Zn2Au2Pt3Pd in I4mm by SG4 (remark: doubtful: it includes the strain energy of another functional's geometry) → formation energy -0.28 eV per atom
Sn2PbS3 in P-1, neutral antisite Sn on the Pb sublattice, pure-element reservoirs, 36-atom supercell by vdW-DF-C09 (remark: doubtful: it includes the strain energy of another functional's geometry) → formation energy -0.01 eV
(11-20)-oriented Ba2Li2PSb surface in P-6m2, d_slab = 7.0 Å by HSE06 → ionization potential 3.17 eV
Cu2NaKRb2As2 in Pm by HSE06 → computed band gap 1.61 eV
(001)-oriented CrHf2N3 surface in I4/mmm, d_slab = 19.7 Å by PBEsol+DMFT → computed band gap 0.00 eV
Hf2N2Se in P6_3/mmc by PET-OMat-S (machine-learned potential) → formation energy -1.73 eV per atom
PdSbF6 in Fm-3m, Pb substituting for Sb, 1 in 4 by PBEsol → substitution energy 0.33 eV
Pt3FeY2Si4 in C222, La substitutional on Y, 1-in-6 replacement by r²SCAN+SOC (remark: doubtful: it includes the strain energy of another functional's geometry) → substitution energy 0.22 eV
Lu2Ba3O6 in I4/mmm by HSE06 → computed band gap 3.89 eV
HgZn3Mg6S2Te8 in Cm by mBEEF (remark: doubtful: it includes the strain energy of another functional's geometry) → formation energy -0.80 eV per atom
SrCa2Zn2Ga2 in R-3m by PBEsol → formation energy -0.36 eV per atom
CaSrBa2 in Cm, Hf substitutional on Ca, 1-in-9 replacement by r2SCAN (remark: doubtful: it includes the strain energy of another functional's geometry) → substitution energy 3.06 eV